Crystal  Space group  Case  Method  Result
hexagonal CoAl6Ge2  P-62m  -  SOGGA  electronic density of states near the Fermi level (within about 0.2 eV) 0.235 states/eV per atom
monoclinic lutetium orthovanadate  C2/c  point defect Pt(Lu), substituted fraction x = 1/4  PBEsol  total spin magnetic moment of the cell 1 μ_B; maximum atom-resolved spin moment 0.416 μ_B
trigonal Ca2MgCu2  P-3m1  neutral point defect H(i), pure-element reservoirs, 30-atom supercell  r2SCAN  ΔEf -0.6 eV
Ca4AuSnN2  Amm2  -  v2-sregTM  electronic density of states near the Fermi level (within about 0.2 eV) 0.267 states/eV per atom